First-principles data

crystal, symmetry, case, functional, result
GaAlSe₃, C2/m, Se monovacancy, the study of a defect in HSE06 (with r²SCAN+rVV10's lattice and size correction), depth of the defect donor level from the conduction band edge (HSE06 hybrid functional) 1.41 eV; defect acceptor ionization energy EA − EV calculated with HSE06 2.31 eV; depth of the deepest CTL from the closest band edge (HSE06 hybrid functional) 1.07 eV
boron monoselenide, R3̄m, H in an interstitial position, the study of a defect in HSE06 (with r²SCAN+rVV10's lattice and size correction), "depth of the defect donor level from the conduction band edge (HSE06 hybrid functional) 1.42 eV; defect acceptor ionization energy EA − EV calculated with HSE06 1.17 eV; depth of the deepest CTL from the closest band edge (HSE06 hybrid functional) 1.17 eV; HSE06 ΔE_form(H_i, q = +1) at the top of the valence band with the chemical potential taken from H₂ gas 1.71 eV"